Simulation summary

1. CsRbMgFeH6 (P3m1): DFT-r2SCAN calculated smallest valence-to-conduction band gap at the same k-point 2.042 eV